DFT results

crystal; system; method; remark; result
gaseous SeOF4; name: tetrafluorooxoselenium; r2SCAN-D4//ωB97X-D3(BJ); not checked against measurements; "vertical ionization energy 12.86 eV; adiabatic ionization energy 11.99 eV; vertical electron affinity 1.60 eV; anion vertical detachment energy 5.12 eV"
gaseous SnClI; name: chloroiodotin; PBE0-D3(BJ)//ωB97X-D3(BJ); not checked against measurements; "vertical ionization energy 9.27 eV; adiabatic ionization energy 9.12 eV; adiabatic electron affinity 1.78 eV"
gaseous HfCl3; name: hafnium trichloride; r2SCAN-D4//ωB97X-D3(BJ); not checked against measurements; "vertical ionization energy 8.10 eV; adiabatic ionization energy 7.78 eV; vertical electron affinity 1.10 eV; adiabatic electron affinity 1.10 eV; anion vertical detachment energy 1.23 eV"
gaseous MnMe(CO)2; name: dicarbonyl(methyl)manganese; B2GP-PLYP-D3(BJ)//ωB97X-D3(BJ); "not checked against measurements; spin-contaminated"; "vertical ionization energy 6.69 eV; adiabatic ionization energy 6.14 eV; vertical electron affinity 0.58 eV; adiabatic electron affinity 1.16 eV; anion vertical detachment energy 1.64 eV"
gaseous WO2Cl2; name: dichlorodioxotungsten; PBE0-D3(BJ)//ωB97X-D3(BJ); not checked against measurements; "vertical ionization energy 11.57 eV; adiabatic ionization energy 11.31 eV; vertical electron affinity 1.56 eV; adiabatic electron affinity 2.14 eV; anion vertical detachment energy 2.86 eV"
gaseous InCl2(OSiMe3); name: dichloro(trimethylsiloxo)indium; ωB97M-V//ωB97X-D3(BJ); not checked against measurements; "vertical ionization energy 10.18 eV; adiabatic ionization energy 9.12 eV; vertical electron affinity 0.82 eV; adiabatic electron affinity 2.27 eV; anion vertical detachment energy 3.50 eV"
gaseous HfMe(OMe); name: methoxo(methyl)hafnium; PBE0-D3(BJ)//ωB97X-D3(BJ); not checked against measurements; "vertical ionization energy 6.37 eV; adiabatic ionization energy 5.99 eV; vertical electron affinity 0.33 eV; adiabatic electron affinity 0.39 eV; anion vertical detachment energy 0.50 eV"
gaseous Ru(chd)(CO); name: carbonyl(1,3-cyclohexadiene)ruthenium; PBE0-D3(BJ)//ωB97X-D3(BJ); not checked against measurements; "vertical ionization energy 7.32 eV; adiabatic ionization energy 6.67 eV; vertical electron affinity 0.55 eV; adiabatic electron affinity 0.80 eV; anion vertical detachment energy 0.92 eV"
gaseous Al(hfac); name: (hexafluoroacetylacetonato)aluminium; B2GP-PLYP-D3(BJ)//ωB97X-D3(BJ); not checked against measurements; "vertical ionization energy 8.29 eV; adiabatic ionization energy 7.71 eV; vertical electron affinity 1.62 eV; adiabatic electron affinity 2.19 eV; anion vertical detachment energy 2.66 eV"
gaseous Cd(OH); name: hydroxocadmium; PBE0-D3(BJ)//ωB97X-D3(BJ); not checked against measurements; "vertical ionization energy 8.42 eV; adiabatic ionization energy 8.37 eV; vertical electron affinity 1.54 eV; adiabatic electron affinity 1.66 eV; anion vertical detachment energy 1.77 eV"
gaseous SiCl3(NEt2); name: trichloro(diethylamino)silane; PBE0-D3(BJ)//ωB97X-D3(BJ); not checked against measurements; "vertical ionization energy 8.70 eV; adiabatic ionization energy 8.20 eV; adiabatic electron affinity 0.29 eV; anion vertical detachment energy 2.38 eV"
gaseous MoHF3; name: trifluorohydridomolybdenum; B2GP-PLYP-D3(BJ)//ωB97X-D3(BJ); not checked against measurements; "vertical ionization energy 9.83 eV; adiabatic ionization energy 9.50 eV; vertical electron affinity 0.45 eV; adiabatic electron affinity 1.43 eV; anion vertical detachment energy 2.51 eV"
gaseous CoBr(CO)2; name: bromodicarbonylcobalt; B2GP-PLYP-D3(BJ)//ωB97X-D3(BJ); not checked against measurements; "vertical ionization energy 9.38 eV; adiabatic ionization energy 8.99 eV; vertical electron affinity 0.88 eV; adiabatic electron affinity 1.46 eV; anion vertical detachment energy 1.64 eV"
gaseous CH2FCH2F; name: 1,2-difluoroethane; B2GP-PLYP-D3(BJ)//ωB97X-D3(BJ); -; "vertical ionization energy 12.44 eV; adiabatic ionization energy 11.32 eV"
gaseous V(OiPr)3; name: triisopropoxovanadium; B2GP-PLYP-D3(BJ)//ωB97X-D3(BJ); not checked against measurements; "vertical ionization energy 6.66 eV; adiabatic ionization energy 5.89 eV; vertical electron affinity 0.01 eV; adiabatic electron affinity 0.78 eV"
gaseous Re(OH)2; name: dihydroxorhenium; ωB97M-V//ωB97X-D3(BJ); "not checked against measurements; includes a large, rough spin-orbit shift; a ground state's spin is unsure"; "vertical ionization energy 8.49 eV; adiabatic electron affinity 0.88 eV"
gaseous IrBr4; name: iridium tetrabromide; B2GP-PLYP-D3(BJ)//ωB97X-D3(BJ); "not checked against measurements; a ground state's spin is unsure"; "vertical ionization energy 8.70 eV; adiabatic ionization energy 8.47 eV; vertical electron affinity 3.12 eV; adiabatic electron affinity 4.12 eV"
gaseous GaEt2; name: diethylgallium; CCSD(T)//ωB97X-D3(BJ); not checked against measurements; "vertical ionization energy 6.78 eV; adiabatic ionization energy 5.82 eV; vertical electron affinity 0.75 eV; adiabatic electron affinity 1.12 eV; anion vertical detachment energy 1.38 eV"
gaseous TiCl(OH)2; name: chlorodihydroxotitanium; B2GP-PLYP-D3(BJ)//ωB97X-D3(BJ); not checked against measurements; "vertical ionization energy 8.10 eV; adiabatic ionization energy 7.85 eV; vertical electron affinity 0.30 eV"
gaseous Co(CO)(NO)(PF3); name: carbonyl(nitrosyl)(trifluorophosphine)cobalt; B2GP-PLYP-D3(BJ)//ωB97X-D3(BJ); not checked against measurements; "vertical ionization energy 7.87 eV; adiabatic ionization energy 7.33 eV; vertical electron affinity 1.18 eV; adiabatic electron affinity 1.95 eV; anion vertical detachment energy 2.29 eV"
gaseous ZnCpMe; name: (cyclopentadienyl)(methyl)zinc; r2SCAN-D4//ωB97X-D3(BJ); not checked against measurements; "vertical ionization energy 8.47 eV; adiabatic ionization energy (the cation is rearranged) 7.98 eV"
gaseous [Al(NMe2)3]2; name: tris(dimethylamido)aluminium dimer; B2GP-PLYP-D3(BJ)//ωB97X-D3(BJ); -; vertical ionization energy 7.34 eV
gaseous Sb(SH)3; name: tris(sulfanyl)antimony; CCSD(T)//ωB97X-D3(BJ); not checked against measurements; "vertical ionization energy 9.12 eV; adiabatic ionization energy 8.77 eV; vertical electron affinity 0.12 eV; adiabatic electron affinity 1.15 eV; anion vertical detachment energy 2.66 eV"
gaseous Hf(NH2)2; name: diamidohafnium; ωB97M-V//ωB97X-D3(BJ); "not checked against measurements; the spin-orbit correction may lower a closed shell slightly too much"; "vertical ionization energy 6.63 eV; adiabatic ionization energy 6.36 eV"